First-principles data

crystal, symmetry, system, functional, remark, result, observed
SnPtS₂Se₂, #164, "(0001)-plane biaxial strain: +2%, cell clamped out of plane", r²SCAN+D3(BJ), -, lowest Γ-point phonon frequency excluding acoustic modes (imaginary reported as negative) 23.26 1/cm, -
InGa₂BP₄, #160, -, GFN1-xTB (tight binding), -, lowest Γ-point phonon frequency excluding acoustic modes (imaginary reported as negative) 43.79 1/cm, -
LiInSn₂O₆, #146, -, r²SCAN, -, lowest Γ-point phonon frequency excluding acoustic modes (imaginary reported as negative) 148.9 1/cm; average ε_∞ 4.083; orientationally averaged refractive index in the long-wavelength limit 2.021; optical birefringence (extraordinary minus ordinary) -0.026, -
KLiZnTe2, P3m1, -, LDA+U, -, lowest Γ-point phonon frequency excluding acoustic modes (imaginary reported as negative) 51.62 1/cm, -
RbCdCl₃, #194, "(101̄0)-plane biaxial strain: +1.5%, cell clamped out of plane", HSE, -, lowest Γ-point phonon frequency excluding acoustic modes (imaginary reported as negative) -30.49 1/cm, -
AlPd₂, #139, constrained to the AlAu₂ lattice, HISS, -, lowest Γ-point phonon frequency excluding acoustic modes (imaginary reported as negative) 92.93 1/cm, -
CsHS, #11, -, r²SCAN+D4, -, lowest Γ-point phonon frequency excluding acoustic modes (imaginary reported as negative) 21.18 1/cm; average ε_∞ 2.722; orientationally averaged refractive index in the long-wavelength limit 1.650, -
SrNi₂Al, #166, -, PET-OMat-S (machine-learned potential), -, lowest Γ-point phonon frequency excluding acoustic modes (imaginary reported as negative) 77.67 1/cm, -
BaPbF₆, #166, -, r²SCAN, -, lowest Γ-point phonon frequency excluding acoustic modes (imaginary reported as negative) -63.77 1/cm; average ε_∞ 2.502; orientationally averaged refractive index in the long-wavelength limit 1.582; optical birefringence (extraordinary minus ordinary) 0.058, -
NiAgTe, #216, -, PET-OMat-S (machine-learned potential), -, lowest Γ-point phonon frequency excluding acoustic modes (imaginary reported as negative) 107.9 1/cm, -
Ag₃AuTeSe, #146, -, GGA-PBEsol, -, lowest Γ-point phonon frequency excluding acoustic modes (imaginary reported as negative) 49.55 1/cm, -
HgPbF₆, #148, -, GGA-PBEsol, -, lowest Γ-point phonon frequency excluding acoustic modes (imaginary reported as negative) 74.58 1/cm, -
TaNbWMo, #139, "(001)-plane biaxial strain: -1.5%, cell clamped out of plane", r²SCAN, -, lowest Γ-point phonon frequency excluding acoustic modes (imaginary reported as negative) 125.7 1/cm, -
FeB, #62, constrained to the VB lattice, r²SCAN, -, lowest Γ-point phonon frequency excluding acoustic modes (imaginary reported as negative) 149.9 1/cm, -
In4AlNSb4, R3m, -, GGA-PBEsol, -, lowest Γ-point phonon frequency excluding acoustic modes (imaginary reported as negative) 22.70 1/cm, -
GeF₄, #217, at 6 GPa, MACE-MPA-0+D3(BJ) (machine-learned potential), -, lowest Γ-point phonon frequency excluding acoustic modes (imaginary reported as negative) 172.7 1/cm, -
BN, F-43m, +1% biaxial strain in the (111) plane, r²SCAN, -, lowest Γ-point phonon frequency excluding acoustic modes (imaginary reported as negative) 1006 1/cm; Tr(κ_L)/3 at room temperature 735.3 W/(m K); lattice contribution to the thermal conductivity normal to the c axis at room temperature 723.6 W/(m K); lattice thermal conductivity parallel to c (300 K) 758.7 W/(m K); Tr(κ_L)/3 at room temperature with zero isotopic mass variance 1620 W/(m K), "unstrained BN (cubic, F-43m): thermal conductivity = 749 W/(m K) (300 K), thermal conductivity = 740 W/(m K) (296 K); unstrained BN (zinc blende, F-43m): thermal conductivity = 7.4 W/(cm K) (300 K, highest experimentally achieved)"
CdIn₂GeSbAs₃, #8, "ε_[010] = +1.5%, uniaxial", GGA-PBEsol, "doubtful: differences from other cells or methods may come from unequal k-meshes, smearings or other settings", lowest Γ-point phonon frequency excluding acoustic modes (imaginary reported as negative) 40.43 1/cm, -
YAuSSe, #35, -, MACE-MPA-0 (machine-learned potential), -, lowest Γ-point phonon frequency excluding acoustic modes (imaginary reported as negative) 32.59 1/cm, -
BaCuIn₃, #221, -, SevenNet-0 (machine-learned potential), -, lowest Γ-point phonon frequency excluding acoustic modes (imaginary reported as negative) -32.08 1/cm, -
Sn₂Pb₂CGe₃, #25, -, r²SCAN, -, lowest Γ-point phonon frequency excluding acoustic modes (imaginary reported as negative) 33.46 1/cm, -
LiS, #2, -, r²SCAN, -, lowest Γ-point phonon frequency excluding acoustic modes (imaginary reported as negative) 155.5 1/cm; average ε_∞ 4.637; orientationally averaged refractive index in the long-wavelength limit 2.153, -
C54 TiGe2, Fddd, +0.5% biaxial strain in the (001) plane, HSE03, -, lowest Γ-point phonon frequency excluding acoustic modes (imaginary reported as negative) 92.27 1/cm, -
Sn5SSe2Te2, R3m, -, r²SCAN, -, lowest Γ-point phonon frequency excluding acoustic modes (imaginary reported as negative) 26.02 1/cm, -